Crystal  Symmetry  Theory  ΔE vs. Cmcm order [meV per atom]
TlInCuCl<sub>2</sub>Br<sub>2</sub>  Cmmm  DFT-PBEsol  0.894
Hf2V2SiGe  Fmm2  MACE-MPA-0 (machine-learned potential)  -8.823